We ran HISS on LiSbS (C2/m, monoclinic) (P = 3 GPa) and found that its volume is 21.0 Å³/atom.
When CuHg2AlS4 (I-42m) is calculated with r²SCAN+SOC, the theoretical smallest direct gap is 0.567 eV.
We ran rVV10 on Te4Sb3AsBr4 (Cm, monoclinic) (remark: without LO-TO splitting) and found that its highest zone-center phonon is 184 cm-1.
When ScLiS2 (P-3m1, trigonal) is calculated with PET-OMat-S+D3(BJ) (machine-learned potential), the volume is 17.1 Å³/atom.
When ZnMnSn (P4/nmm) is calculated with hybrid DFT (HSE06) (remark: not the ground state), the volume is 19.6 Å³/atom.
When Cr2Ru3Ir3 (Fmmm) is calculated with DFT (PBEsol), the volume is 13.2 Å³/atom.
We ran DFT (r2SCAN) on lanthanum yttriate (R-3, rhombohedral) and found that its elastic constant C33 is 141.0 GPa, its elastic constant C44 is 48.46 GPa, its Poisson's ratio (Hill average) is 0.327, its longitudinal speed of sound in a polycrystal is 5.792 km/s, its transverse speed of sound in a polycrystal is 2.937 km/s and its elastic Debye temperature is 388.8 K.
When Pt3PdCo4 (I4/mmm, tetragonal) is calculated with r²SCAN+rVV10, the volume is 13.2 Å³/atom.
We ran DFT (r2SCAN) on L12 Pd3Fe (P = 10 GPa) and found that its lowest optical phonon at the zone centre (negative if imaginary) is 146.6 cm⁻¹.
We ran SevenNet-l3i5 (machine-learned potential) on Hf4Zr (I4/m) and found that its elastic constant C44 is 24.41 GPa, its Poisson's ratio (Hill average) is 0.393, its longitudinal speed of sound in a polycrystal is 3.395 km/s, its transverse speed of sound in a polycrystal is 1.424 km/s and its elastic Debye temperature is 169.3 K.
We ran DFT (LDA) on AlSiTe3 (C2/m, monoclinic) (+1.5% isotropic strain within the (001) plane) (remark: without LO-TO splitting) and found that its highest zone-center phonon is 498 cm-1.
When TiSrBaSeS3 (P21, monoclinic) is calculated with MACE-MPA-0 (machine-learned potential), the shear modulus (Hill average) is 13.29 GPa, the Young's modulus (Hill average) is 34.59 GPa, the highest zone-centre vibration of the computed cell is 448.3 cm⁻¹, the Poisson's ratio (Hill average) is 0.302, the longitudinal speed of sound in a polycrystal is 3.584 km/s and the transverse speed of sound in a polycrystal is 1.910 km/s.
When TlKSi (P-6m2, hexagonal) is calculated with PET-MAD-S 1.6 (machine-learned potential), the volume is 32.0 Å³/atom.
We ran DFT (r2SCAN) on Ti3Pd5 (P4/mmm) (+1.6% biaxial strain in the (110) plane, other dimensions held) and found that its mean distance to the nearest neighbour is 2.669 Å, its shortest distance from Ti to its first shell of neighbours is 2.613 Å and its longest distance from Ti to its first shell of neighbours is 3.302 Å.
When MgNaKTe2 (I-4m2, tetragonal) is calculated with vdW-DF3-opt1, the hole mass (harmonic mean over directions) is 0.691 m_e, the elastic constant C11 is 38.14 GPa, the elastic constant C12 is 8.90 GPa, the elastic constant C13 is 8.51 GPa and the elastic constant C33 is 35.76 GPa.
We ran DFT (r2SCAN) on Al3BN4 (P-43m) (+1% biaxial strain in the (110) plane, other dimensions held) (remark: without LO-TO splitting) and found that its highest zone-center phonon is 773 cm-1.